Computed values

- alpha-GeTe in R3m, C substituting for Te, μ_i = μ_i(pure element) for every species: rev-vdW-DF2 with HSE06 band edges (remark: not checked against measurements) ΔH_f (E_F = E_VBM + E_g/2) 2.89 eV, most stable charge state with the Fermi level at midgap -2 e
- a parallel bilayer of CdBr2 on InSe with its upper layer shifted 5/6 of the cell's long diagonal from AbbA AbC stacking, sites lettered from the bottom, anions in capitals, strained to a common lattice, AbbA BcA is at 1/3: r2SCAN+rVV10 (remark: not checked against measurements) E − E(AbbA BcA) 45.70 meV per unit cell, interlayer gap Δz between the interfacial atomic planes 3.590 Å, electrostatic potential difference (vacuum above minus vacuum below) 37.2 mV
- the Σ21 (111) twist grain boundary in fluorite CoSi2: PBEsol + Landauer transport (remark: the same calculation in r2SCAN missed its lab check on pure metals' clean boundaries) resistance-area product 1.77 fΩ m², average reflection probability R 59.6 %, area-normalised Landauer conductance, G/A 0.3371 ×10¹⁵ S/m²
- OH-terminated α-cristobalite SiO2(101) with 4.9 single Si-OH groups per nm², band of the Hf-N stretch of NH2 bonded to Hf and N (mixed with the skeletal bend at NH bonded to Hf and N; one mode per cell) at the reacting site after the step O-HfCl3* + N2H4 → O-HfCl2(NHNH2)* + HCl (earlier: HfCl4 binds at O-H and loses Cl as HCl), computational cell 1.6 nm² in area: rev-vdW-DF2 (remark: the product may have lower forms) average interatomic distance in the bonds that stretch 2.289 Å
- amorphous InGaZnO4 of low density (5.53 g/cm³), O atom (bonded to 1 In and 2 Ga; 2.51 Å from the defect) at an O vacancy holding one H (charge +1; as H on metal; the missing O was bonded to 1 In, 2 Ga and 1 Zn; nearest metals Ga at 1.7 Å, In at 2.5 Å, Ga at 2.6 Å, Zn at 2.7 Å and Ga at 3.4 Å): LAK on r2SCAN geometries (remark: such values missed their lab check; a learned potential made the glass) electric quadrupole coupling constant C_Q of the O-17 nucleus 5.11 MHz
- free-standing (110) film of 16 cation layers cut from zinc blende (F-43m) AlN, indexing cell: 4.4 × 4.4 × 4.4 Å, adsorbates: none: r2SCAN on r2SCAN+rVV10 geometries (remark: not checked against measurements) surface energy σ (mean of both faces) 2.55 J/m2, E − E_bulk(wurtzite, P63mc) 315.5 meV per cation, energy of the crystal that it was cut from relative to the bulk wurtzite (P63mc) phase 48.1 meV per cation, abs. face-to-face vacuum-level offset 0.01 eV
- the product complex of the gas-phase silylation MoO2F2 + SiH2Cl2 → MoO2(SiHCl2)F + HF, singlet: ωB97X-D3(BJ) Mo–F separation for the bond that undergoes scission in the reaction 2.46 Å, molybdenum-fluorine bond order from Mayer analysis for the bond that the reaction breaks 0.19, H–Si separation for the bond that undergoes scission in the reaction 2.78 Å, hydrogen-silicon bond order from Mayer analysis for the bond that the reaction breaks 0.00, distance between the Mo and Si atoms that become bonded in the reaction 2.55 Å, Mayer bond index of the Mo-Si bond that the reaction creates 0.90
- Mo(110) with 0.9 Cl/nm² on the terrace, etch step *MoCl4 + *Cl → MoCl5(g) (the Mo is an adatom, and takes Cl from the terrace), periodic surface cell, 1.12 nm² in area: r2SCAN+rVV10 (remark: the open-shell product is less sure) zero-point correction to the reaction energy to the separated products -0.02 eV
- H_i in a supercell of m-ZrO2(010) between TiN(001) electrode slabs, sheet concentration of 9.2×10¹³ cm⁻² in monoclinic-phase ZrO2, located 9.2 Å from the electrode's outer atomic plane at interface 2: LAK (remark: one site in one model; the defect moves or rebonds away from this site; the charge is unsure) charge state q(E_F = E_F,electrode) -1 e
- amorphous phase of In-Ga-Zn-O with 1:2:1 cation stoichiometry, O atom (bonded to 2 In and 1 Ga; 3.30 Å from the defect) at an O vacancy (charge +2; the missing O was bonded to 1 In and 2 Ga; nearest metals In at 1.8 Å, Ga at 2.1 Å, Ga at 2.9 Å, Zn at 3.2 Å and Ga at 3.3 Å): r2SCAN meta-GGA (remark: not checked against measurements; a learned potential made the glass; without the cell's charged background, about 0.2 eV higher per unit of positive charge; with the core hole its sign may differ) initial-state O 1s core-level shift (CLS) from the mean O binding energy in the defect-free film -0.02 eV, initial-state O 1s core-level shift (CLS) from the same atom's binding energy in the pristine structure 0.48 eV
- first transition state in the aqueous cleavage of the Ge-Cl bond of Ge(OH)3-Cl by HF, 3 further explicit waters, etchant at 1 mol/L, associative path; at this point: Ge-F forms and H transfer: B3LYP-D4/C-PCM Ge-Cl bond distance (bond to the leaving group) 2.213 Å, unsigned wavenumber of the imaginary mode 159 cm^-1, forming Ge–F bond distance 2.326 Å, angle between the incoming and leaving groups at the reaction center 172 deg
- AlZr5Sb3 in P63/mcm: r2SCAN meta-GGA lattice parameter a 8.691 Å, cell length c 5.843 Å
- hydrogenated amorphous silicon (a-Si:H) containing 10% hydrogen (H12Si108 supercell), one HF molecule, lowest-energy solute site in one amorphous cell, centred 2.64 Å from the nearest atom of the solute-free host, minimum solute–host separation r(H–Si) = 2.40 Å: PBE0-D3(BJ) on r2SCAN+rVV10 geometries (remark: not checked against measurements; a learned potential made the glass; for the intact gas, which may also react with the glass) solution energy (relative to the free gas, negative if bound) -0.31 eV
- pristine ruthenium (10-10) substrate, surface Ru atom (bonded to 8 Ru; level with the surface's top heavy atom; one of 8 alike): r2SCAN ΔSCF on r2SCAN+rVV10 geometries ruthenium 3d5/2 electron binding energy below the Fermi level after calibration against a single experimental peak 279.51 eV, Ru 3d5/2 binding energy shift relative to the substrate peak -0.48 eV, Ru 3d5/2 initial-state shift vs. the substrate line -0.36 eV, Ru 3d5/2 final-state shift vs. the substrate line -0.12 eV
- W in Im-3m, stretched along [100] with all other stress components relaxed to a constant 4 GPa hydrostatic pressure, stress and strain in excess of their hydrostatic values: r2SCAN meta-GGA lowest vibrational frequency of a small supercell strained 12.5% in tension (rigid translations removed, imaginary shown as negative) 2.33 THz
- gallium zinc oxide (amorphous, 5 Ga per 1 Zn), H atom (neighbours Ga at 1.71 Å (which has 3 O), Ga at 1.78 Å (4 O); nearest O at 2.44 and 2.48 Å) at an O vacancy holding one H (charge 0; as H on metal; the missing O was bonded to 3 Ga; nearest metals Ga at 1.6 Å, Ga at 1.8 Å, Ga at 2.0 Å, Ga at 3.5 Å and Ga at 3.5 Å): HSE06 on r2SCAN geometries (remark: not checked against measurements; a learned potential made the glass; the structure isn't a minimum in HSE06; this form is never the stable one in HSE06) A_iso(¹H) 258 MHz, smallest-magnitude principal value of the ¹H hyperfine tensor 251 MHz, middle eigenvalue of the ¹H hyperfine matrix (ordered by magnitude) 256 MHz, ¹H HFCC (largest-magnitude principal component) 266 MHz
- a free-standing (11-20) film of 10 cation layers cut from wurtzite (P63mc) ZnO, with 1 HF taken up on each face per 29 Å² cell: r2SCAN+rVV10 (remark: the same calculation in HSE06 missed its lab check; sensitive to the arrangement of H; the k-mesh can miss a band edge) depth of the bulk valence band maximum below the average of the two surface vacuum levels 7.12 eV
- gas-phase reaction IrF5 + SiH4 → IrHF4 + SiH3F: PBE0-D3(BJ) (remark: not checked against measurements; the reactants first form a complex; oxidative addition wasn't searched) one-step barrier height in enthalpy at 298 K with respect to the free reactants -104.7 kJ mol⁻¹, single-step activation entropy from isolated reactants at T = 298 K, p = 1 bar -161 J/(mol K)
- the gas-phase ligand exchange Cu(acac)2 + Zn(C2H5)2 → Cu(C2H5)(acac) + Zn(C2H5)(acac), acac: acetylacetonate: ωB97X-D3(BJ) doublet TS entropy relative to isolated reactants (T = 298 K, p = 1 bar) -197.9 J/(mol K), ΔE_ZPE (doublet TS minus separated reactants) 2.1 kJ mol⁻¹
- HfCp(NMe2)3 adsorbed on TiN(111), with a full layer of O in the places of the next N, and H on one O in three, coverage 0.62 per nm², reacted: HfC11H24N3 (with H from the surface, unbound): rev-vdW-DF2 (remark: not checked against measurements; an idealized termination; other products may be lower) E_ads for reactive adsorption from the gas phase (negative if exothermic) -1.61 eV
- an isolated pair of neutral K and Ag atoms, lowest electronic state found, relative to the separate atoms: scalar-relativistic Hartree-Fock (remark: not checked against measurements) E_int at R = 0.25 Å 9350.4 eV, E_int at R = 0.3 Å 6250.9 eV, E_int at R = 0.35 Å 4243.8 eV, E_int at R = 0.4 Å 2967.0 eV, E_int at R = 0.45 Å 2146.6 eV, E_int at R = 0.5 Å 1592.9 eV
- the gas-phase dissociative electron attachment e⁻ + HfF2 → HfF⁻ + F: r2SCAN-D4//ωB97X-D3(BJ) (remark: not checked against measurements; the spin-orbit correction may lower a closed shell slightly too much) reaction threshold energy from thermochemistry at 0 K 6.56 eV
- T-phase (P42/nmc) ZrO2 (112) film with 8 layers of metal ions and vacuum on both sides, reference cell for hkl: 3.6 × 3.6 × 5.2 Å, adsorbate loading per face: 2 H2O per 37 Å²: r2SCAN+rVV10 (remark: this method missed its lab check; it may have no barrier to the lower form; only metastable) surface energy σ (mean of both faces, relative to the crystal and free H2O at 0 K) 0.23 J/m2, adsorption energy per H2O relative to the bare film (negative if favorable) -1.980 eV
- fluorite-type In2Au: TASK (remark: not checked against measurements) ρ₀ × λ, isotropic constant electron mean free path 11.1 ×10⁻¹⁶ Ω m²
- isolated system of one neutral sodium atom and one neutral lanthanum atom, lowest-energy spin-unrestricted solution found: scalar-relativistic CCSD(T) (remark: unlike r2SCAN's) net number of unpaired electrons at 0.8 Å 2, net number of unpaired electrons at 0.9 Å 2, net number of unpaired electrons at 1 Å 2, net number of unpaired electrons at 1.1 Å 2
- gas-phase dissociation InF3(thf)⁻ (in loosely held pieces) → InF2(thf)⁻ (as loosely held pieces) + F, thf: tetrahydrofuran: ωB97M-V//ωB97X-D3(BJ) (remark: not checked against measurements) reaction energy for dissociation at 0 K 3.60 eV
- the reaction cyclo[CH2CH2CH2CH2CH]* → cyclo[CH2CH2CH2CHCH]* + H* on Si/Ti-terminated Ti5Si3(0001): RPBE//rev-vdW-DF2 (remark: its magnetic state may differ from rev-vdW-DF2's; the program warned about an electronic state) transition-state energy relative to the adsorbed reactant 0.98 eV
- aqueous cleavage of the Si-H bond of SiH(SiH3)2-H (a cluster model of silicon) by HF with HCl, 3 additional explicit water molecules, 1 M preassociated etchant, direct pathway without adduct formation: LC-ωPBE-D3(BJ)/SMD//B3LYP-D4 (remark: this method missed its lab check) ΔG_RC relative to isolated reactants (T = 25 °C) 27.8 kJ mol⁻¹, Gibbs free energy of activation for Si–F bond formation, Si–H bond cleavage and 3 H transfers at 25 °C relative to the separated reactants 98.5 kJ mol⁻¹, Gibbs energy ΔG of the post-reactive complex relative to the reactants at infinite separation (25 °C) -37.8 kJ mol⁻¹
- As substituting for Si at the Σ5 (310)[001] symmetric tilt grain boundary in fluorite NiSi2, Γ = 1/0.92 atoms/nm²: r2SCAN meta-GGA (remark: not checked against measurements; the fracture surfaces are metastable; the cut leaves faces that lie above the crystal's plain ones) solute-induced change in the work of separation per solute atom in the Rice-Wang model, lowest-energy site on either fracture surface (negative = embrittling) -0.92 eV, ΔW_sep (solute at its lowest-energy fracture-surface site) -0.16 J/m2, free surface segregation energy E_seg (bulk NiSi2 substitutional reference, solute in its lowest-energy site on either fracture surface, exothermic negative) -1.57 eV
- V_O defect in amorphous In-Ga-Zn oxide, In/Ga/Zn = 2/1/3, 162-atom model no. 5, E_F = E_CBM, chemical potential from ½O2: HISS (remark: a learned potential made the glass; not checked against measurements) formation energy E^f[X^q] of the lowest-energy site, q = +2 2.67 eV, formation energy E^f[X^q] of the lowest-energy site, q = 0 2.64 eV
- aqueous Si-N bond-breaking etch reaction between two HF molecules and the Si(OH)3-NH2 cluster model of SiN_x, 3 additional explicit water molecules, 1 M preassociated etchant, associative pathway: r2SCAN-D4/SMD//B3LYP-D4 (remark: this method missed its lab check; the change with temperature is unreliable; ωB97M-V's Si-N barriers are far below those from measured etch rates) log10 of the Eyring rate constant per bond (s⁻¹) at 80 °C and 1 M preassociated etchant 10.7
- the aqueous equilibrium [SiO2(OH)2]²⁻ + C2H6O2 ⇌ [SiO2(C2H5O2)(OH)]²⁻ + H2O, ligand, in any protonation state: ethylene glycol: ωB97M-V/SMD//B3LYP-D4 with no outer waters (remark: not checked against measurements, and ωB97M-V/SMD's mean absolute error on binding constants is 8.1 log units) logarithmic equilibrium constant log K at 25 °C 1.6, standard Gibbs free energy of reaction at 25 °C -9.0 kJ mol⁻¹